DD-PBE0 on HSE06 geometries run on β-gallia, (Si(Ga) + Fe(Ga)) complex, +1 charge state, S = 5/2, on a 4-fold coordinated Ga site (mean Ga–O distance 1.84 Å) and a 6-fold one (mean Ga–O distance 2.00 Å), near-Cs symmetry finished: N↑ − N↓ summed over all Fe atoms = 4.33 electrons, N↑ − N↓ summed over all Ga atoms = 0.03 electrons, N↑ − N↓ summed over all O atoms = 0.64 electrons, N↑ − N↓ summed over all Si atoms = 0.00 electrons